DFT results

Task: estimate the RPBE + transition-state theory with a kT/h prefactor result for a threefold-coordinated N with a dangling bond (bonded to two Si and one Ga) near Si3N4/Al0.25Ga0.75N interfaces on polar Al0.25Ga0.75N faces (1.5 Å into the amorphous Si3N4 from interface 1, the metal face, (0001), of Al0.25Ga0.75N against Si3N4, total charge 0, reaction: N-H → bare N + H on a nearby anion) (remark: one path at one site in one model; not checked against measurements).
Answer: log10 of the zero-point-corrected forward rate per second (at 125 °C) 10.9 and log10 of the zero-point-corrected forward rate per second (at 400 °C) 12.0

Task: estimate the r2SCAN + transition-state theory with a kT/h prefactor result for an O dangling bond (backed by one Si) near the interface of SiO2 on Si0.5Ge0.5(001) strained to Si (5.3 Å into the amorphous SiO2 from interface 1, total charge 0, reaction: O-H → bare O + H on a nearby anion) (remark: one path at one site in one model; not checked against measurements).
Answer: log10 of the zero-point-corrected forward rate per second (at 125 °C) -22.5, log10 of the zero-point-corrected forward rate per second (at 400 °C) -7.8, log10 of the zero-point-corrected reverse rate per second (at 125 °C) 8.4 and log10 of the zero-point-corrected reverse rate per second (at 400 °C) 10.5